| Crystal | Symmetry | Case | Theory | Remark | Result |
|---|---|---|---|---|---|
| m-HfO$_{2}$ | - | Hf monovacancy, charge -3, spin 1/2, about C1 symmetry, nucleus: Hf with 7 O at 2.06 to 2.22 Å, 3.17 Å from the atom with the most spin | DD-PBE0 on HSE06 geometries | this charge is never the stable one; the isotropic part lacks core polarization | isotropic hyperfine coupling constant of ¹⁷⁷Hf -3.52 MHz; axial hyperfine constant b of hafnium-177 with A∥ = a + 2b -0.12 MHz |
| Σ3 [1$\bar{1}$0] asymmetric tilt grain boundary joining the (22$\bar{1}$) and (001) planes in rocksalt TiN | - | - | r²SCAN | - | maximum interstitial hole radius (hole center to nearest nucleus) 1.99 Å |
| gaseous butanal | - | O atom (bonded to C), isolated molecule | r²SCAN+rVV10 | - | bond length d(O-C) 1.20 Å |
| wurtzite ZnO | P63mc | N on O's site next to N on O's site, charge +1, spin 1/2, about C1 symmetry, nucleus: N with 1 N at 1.18 Å and 2 Zn at 2.10 to 2.16 Å, part of the defect and with the most spin | DD-PBE0 on HSE06 geometries | this charge is never the stable one | a$_{iso}$(¹⁴N) 9.79 MHz; b(¹⁴N) in A∥ = a + 2b 25.4 MHz; C$_{Q}$(¹⁴N) 4.99 MHz; site spin magnetisation (Voronoi-cell integration) 0.440 electrons |
| gas-phase dissociation GaMe2(iPr)⁻ → GaMe(iPr) + CH3⁻ | - | - | ωB97M-V//ωB97X-D3(BJ) | not checked against measurements; the ion is at best metastable | fragmentation energy at 0 K 3.09 eV |
| β-Si3N4 | P63/m | Ga on Si's site, charge -1, no free-carrier scattering, 1e20 defects/cm³, averaged over directions | HSE06 (partly with r²SCAN force constants) + T-matrix and Boltzmann transport | the same calculation in r2SCAN missed its lab check on dopants that give free carriers; the defect's scattering is probably a little low; this method makes the pure crystal's conductivity far too high | lattice thermal conductivity κ$_{L}$ at 200 K 137 W m-1 K-1; lattice thermal conductivity κ$_{L}$ at 400 K 73.1 W m-1 K-1; lattice thermal conductivity κ$_{L}$ at 600 K 51.7 W m-1 K-1 |
| AlZr$_{3}$ | Pm$\bar{3}$m | Zr monovacancy | PBEsol + defect scattering theory | not checked against measurements | dilute-limit defect resistivity per at.% 27.3 μΩ cm per at.% |
| amorphous oxide with a metal composition of In:Ga:Zn = 1:3:2 | - | O atom (bonded to 2 In, 1 Ga and 1 Zn; to 1 In, 1 Ga and 1 Zn without the defect; 3.44 Å from the defect) at interstitial H (charge -1; as a hydroxyl; nearest metals Ga at 2.4 Å, Zn at 2.5 Å, In at 3.1 Å, Ga at 3.4 Å and Zn at 3.7 Å) | HSE06 on r²SCAN geometries | such values missed their lab check; a learned potential made the glass; it may ionize in a larger cell; metals trap two of the electrons, and in HSE06 such forms are almost never as stable as charge +1 | C_Q (e²qQ/h) of ¹⁷O -2.10 MHz |
| isolated neutral S–Zr atom pair | - | lowest electronic state found, relative to the separate atoms | scalar-relativistic MP2 | not checked against measurements; less sure, as one determinant describes the pair poorly | interatomic potential energy U(r) at r = 1.1 Å 74.64 eV; interatomic potential energy U(r) at r = 1.2 Å 47.47 eV |
| Ge(100)-(2×1) with coadsorbed OH and H (one pair per dimer, all OH along one edge of the dimer row) | - | band of the antisymmetric C-H stretch of CH3 bonded to Si (6 modes per cell) at the reacting site after the step O-H* + SiMe3(NMe2) → O-SiMe3* + HNMe2, 1.3 nm² cell | r²SCAN+rVV10 | the product may have lower forms | harmonic vibrational frequency of the band's lowest mode 3084 cm-1; harmonic wavenumber of the highest mode in the band 3100 cm-1; harmonic frequency (E ⊥ surface) 3091 cm-1; band position (harmonic, electric vector parallel to the surface) 3099 cm-1 |
| gaseous TiBr4 | - | name: titanium tetrabromide | PBE0-D3(BJ)//ωB97X-D3(BJ) | not checked against measurements | adiabatic ionisation energy 10.17 eV; electron affinity (vertical) 2.49 eV; adiabatic electron affinity EA_ad 2.97 eV; VDE of the anion 3.28 eV |
| fragmentation of a free Bi(NH$_{2}$) molecule into Bi⁺ + NH$_{2}$⁻ by inelastic electron scattering | - | - | PBE0-D3(BJ)//ωB97X-D3(BJ) | not checked against measurements; an atom's spin-orbit lowering may be too small | 0 K thermochemical threshold energy 8.85 eV |
| ordered Hf$_{0.5}$Zr$_{0.5}$O$_{2}$ | P2$_{1}$ | interstitial Mg, an ordered alloy | DD-RSH-CAM | - | r$_{min}$(Mg–O), charge state q = +2 1.88 Å; r$_{min}$(Mg–O), charge state q = +1 1.90 Å; r$_{min}$(Mg–O), charge state q = 0 1.87 Å |
| alpha-quartz O$_{2}$Si | - | Cd on the Si site, charge -2, atom: O with 1 Si at 1.56 Å and 1 Cd at 2.12 Å, 2.1 Å from the defect | PBEsol ΔSCF on r²SCAN geometries | such values missed their lab check | ΔE$_{B}$(O 1s) relative to the perfect crystal -4.21 eV |
| amorphous In-Ga oxide (In:Ga = 1:1) | - | O atom (bonded to 1 In and 2 Ga at 1.82 to 2.19 Å), defect-free, quenched sample 1 | LAK on r²SCAN geometries | such values missed their lab check; a learned potential made the glass | C_Q (e²qQ/h) of ¹⁷O 6.46 MHz |
| In-Ga-O in the amorphous phase (In:Ga at. ratio 1:2) | - | Ga atom (bonded to 4 O; 3.79 Å from the defect) at interstitial H (charge -1; as H on metal; nearest metals In at 1.8 Å, In at 2.0 Å, Ga at 2.8 Å, In at 3.0 Å and In at 3.6 Å) | HSE06 on r²SCAN geometries | such values missed their lab check; a learned potential made the glass; usually not the lowest form at this charge; includes a lasting rearrangement of the glass | ⁷¹Ga C_Q 19.8 MHz |